DFT results

Crystal & Symmetry & Case & Theory & Remark & Result \\
\hline
orthorhombic zirconium niobium oxide (ZrNbO4) & P21212, #18 & - & DFT (r2SCAN) & doubtful: a missing or small moment may come from starting with too little spin, or none & average DOS within approximately ±0.4 eV of the Fermi level 0.471 states/eV per atom \\
orthorhombic La-Ag-Cu-Al compound La2Ag3Cu3Al4 & Amm2, #38 & - & DFT-PBEsol & - & calculated band-gap energy 0.00 eV \\
monoclinic OsSbSe & P21/c, #14 & (001) plane strained biaxially by +2.4% & DFT-PBEsol & - & longest Se–X distance (X = first-shell neighbor) 2.793 Å; out-of-plane strain ε⊥ for the (001) orientation -1.214 % \\
cubic hafnium nickel silicide (HfNiSi) & F-43m, #216 & (001) plane strained biaxially by -1.5% & PET-OMat-S (machine-learned potential) & - & V/N 15.7 Å³/atom \\
orthorhombic ordered PtGe0.5Si0.5 & Pmn21, #31 & (010) plane strained biaxially by -1% & DFT-PBE & doubtful: it includes the strain energy of another functional's geometry & strain energy per atom 6.792 meV per atom \\
PbGe9 & R3m & - & SCAN & - & V/N 24.6 Å³/atom \\
rhombohedral SrNiC2O6 & R-3m, #166 & - & DFT (r2SCAN) & - & net magnetic moment μ 0.00 μB per atom \\
orthorhombic SnSi2O6 & C222, #21 & under 4 GPa & BLYP & - & electron effective mass 0.76 m₀ \\